HSE06 hybrid DFT predicts that RuCd₂ (P4/mmm) has a K0 of 90 GPa.
SOGGA predicts that Hf₂Al (P-62m) has a K0 of 116 GPa.
DFT (PBEsol) gives Cs₂CdGeS₄ (I-4) a K0 of 28 GPa.
DFT (PBEsol) predicts that Zr₄AuAg (P4/mmm) has a K0 of 122 GPa.
r2SCAN meta-GGA gives Co6ZnGaSn4 (P6/mmm) (remark: doubtful) a K0 of 118 GPa.
DFT (PBEsol) predicts that Hf₃TiCN₃ (Pm-3m) has a K0 of 274 GPa.
r2SCAN meta-GGA predicts that Cu₂As (Fm-3m) has a K0 of 112 GPa.
Stillinger-Weber (force field) predicts that ZnHg₃S₄ (R3m) has a K0 of 79 GPa.
PET-OMAD-S (machine-learned potential) predicts that Mg4VSbAs6 (Cm) has a K0 of 48 GPa.
PET-OMat-S (machine-learned potential) gives MnCuPtAu (Pmmm) a K0 of 154 GPa.
DFT (PBEsol) predicts that PbCd₃TeSSe₂ (Cm) has a K0 of 29 GPa.
vdW-DF2 predicts that Cs₂KRhH₆ (Fm-3m) has a K0 of 26 GPa.
SevenNet-0 (machine-learned potential) predicts that HfZrN₂ (P-3m1) has a K0 of 260 GPa.
MACE-MPA-0 (machine-learned potential) predicts that CrNbC2 (Pmm2) has a K0 of 326 GPa.
DFT (PBEsol) predicts that Pb₃HgS₄ (P4/mmm) has a K0 of 61 GPa.
DFT (PBEsol) gives Sr₂Y₂AgAuSe₆ (Amm2) a K0 of 52 GPa.